compound & space group & case & functional & energy of the lowest empty d state above the CBM (G0W0 on r2SCAN+U, with SOC) [eV] \\
\hline
spinel CoFe2O4 & Fd-3m, #227 & start: r²SCAN+U & spin-polarised G0W0 from r2SCAN+U (with r2SCAN+U's spin-orbit coupling added) & 0.00 \\